{"formula": "sodium hydride", "sg": "Fm3̄m", "case": "+1.2% uniaxial strain along [001]", "xc": "PET-OMat-S (machine-learned potential)", "energy relative to the unstrained cell [meV/atom]": 0.251, "uniaxial stress, positive in tension [GPa]": 0.462}
{"formula": "Al₆Co₂RhRu₃", "sg": "Cmmm", "xc": "PET-OMat-S (machine-learned potential)", "formation energy [eV per atom]": -0.72}
{"formula": "Ta₃Eu₂RbO₁₀", "sg": "P4/mmm", "xc": "PBE+U", "volume [Å³ per atom]": 15.2}
{"formula": "IrLaPb₂O₆", "sg": "R3̄", "xc": "PBEsol", "remark": "doubtful: it includes the strain energy of another functional's geometry", "formation energy [eV per atom]": -1.58}
{"formula": "FeCoPtNi", "sg": "P2/m", "xc": "PBE", "density of states within about 0.2 eV of the Fermi level [states/eV per atom]": 0.848, "mean Fermi velocity [10⁵ m/s]": 3.242, "spin polarisation near the Fermi level [%]": -55.73, "largest spin moment on one atom [μB]": 2.903}
{"formula": "cubic lead(II) zirconate", "sg": "Pm3̄m", "case": "started as Pmmm", "xc": "SCAN", "energy relative to the Pm-3m structure [meV/atom]": 0.00}
{"formula": "BiCuSbCl", "sg": "R3m", "case": "at 1 GPa", "xc": "LDA", "remark": "doubtful: the gap is so narrow that the bands may be inverted", "hole mass (harmonic mean over directions) [m_e]": 0.178}
{"formula": "SnSiO4", "sg": "Cmmm", "case": "+0.5% biaxial strain in the (010) plane", "xc": "PBEsol", "longest distance from Sn to its first shell of neighbours [Å]": 2.077}